{"formula": "ZrS (zirconium sulfide)", "sg": "P4/nmm", "case": "sodium substitutional on zirconium (Na_Zr), 1 of 16 replaced", "xc": "PET-OMAD-S (machine-learned potential)", "substitution energy [eV]": 0.73}
{"formula": "Ta₃GeN", "sg": "Cmcm", "case": "bismuth substitutional on germanium (Bi_Ge), 1 of 6 replaced", "xc": "r2SCAN+SOC", "substitution energy [eV]": 3.21}
{"formula": "La₅Si₂Sb", "sg": "Fmmm", "case": "gallium substitutional on silicon (Ga_Si), 1 of 8 replaced", "xc": "PET-OMAD-S (machine-learned potential)", "substitution energy [eV]": 0.22}
{"formula": "MgHgS₂ (magnesium mercury sulfide)", "sg": "Cm", "case": "gold substitutional on magnesium (Au_Mg) (site 2 of 2), 1 of 8 replaced", "xc": "HSE", "substitution energy [eV]": 4.25}
{"formula": "Ta2Si", "sg": "I4/mcm", "case": "V substituting for Si, 1 in 8", "xc": "GGA-PBEsol", "substitution energy [eV]": 2.28}
{"formula": "B11 AgTi", "sg": "P4/nmm", "case": "antimony substitutional on titanium (Sb_Ti), 1 of 16 replaced", "xc": "HSE", "substitution energy [eV]": -0.13}
{"formula": "In₈P₄As₃Sb", "sg": "P3m1", "case": "selenium substitutional on arsenic (Se_As) (site 3 of 3), 1 of 9 replaced", "xc": "HSE", "substitution energy [eV]": 0.25}
{"formula": "NiBiF₅ (nickel bismuth fluoride)", "sg": "C2/c", "case": "sulfur substitutional on fluorine (S_F) (site 1 of 3), 1 of 20 replaced", "xc": "HSE", "remark": "not the ground state", "substitution energy [eV]": 4.64}
{"formula": "Sc-Ni-Ga compound ScNiGa₄", "sg": "P2₁/m", "case": "indium substitutional on gallium (In_Ga) (2-fold site), 1 of 16 replaced", "xc": "MACE-MPA-0 (machine-learned potential)", "substitution energy [eV]": 0.60}
{"formula": "InNaGe₂O₆ pyroxene", "case": "nitrogen substitutional on oxygen (N_O) (2-fold site), 1 of 24 replaced", "xc": "DFT-LDA", "remark": "doubtful: it includes the strain energy of another functional's geometry", "substitution energy [eV]": 4.60}
{"formula": "Ga₂In₃P₂Sb₃", "sg": "C2", "case": "silicon substitutional on gallium (Si_Ga), 1 of 6 replaced", "xc": "r²SCAN", "remark": "doubtful", "substitution energy [eV]": 1.55}
{"formula": "AuPSe₄", "sg": "P-1", "case": "tellurium substitutional on selenium (Te_Se) (site 3 of 4), 1 of 24 replaced", "xc": "r2SCAN+D4", "remark": "doubtful: it includes the strain energy of another functional's geometry", "substitution energy [eV]": 0.35}